Calculated properties

TiNi2Al [Fm-3m] by PET-OMat-S (machine-learned potential) -> V/N 12.7 Å3/atom
LaSn2TaO6 (lanthanum tin tantalum oxide) [C2/m, #12] by HSE06@PBE -> computed band-gap energy 2.42 eV
Sn2PbSi5 (tin lead silicide) [Pm, #6], ε_biax = +2.4% in the (001) plane by DFT (PBE) -> V/N 27.3 Å3/atom
Y2VPO8 [I-4m2], -3% biaxial strain in the (001) plane by DFT-LDA -> V/N 11.6 Å3/atom
Mg3ZnSe4 (magnesium zinc selenide) [R-3m, #166] by PET-OMat-S (machine-learned potential) -> V/N 20.6 Å3/atom
Ga2AsP [Cm, #8], uniaxial strain ∥ [001]: +2%, transverse dimensions constant by DFT (PBEsol) -> electron effective mass 0.06 m_0
CaPd2As2 (calcium palladium arsenide) [I4/mmm, #139] by PET-OMAD-S (machine-learned potential) -> V/N 18.6 Å3/atom
InAlP2 [P-4m2] by DFT (PBEsol) -> electron effective mass 0.33 m_0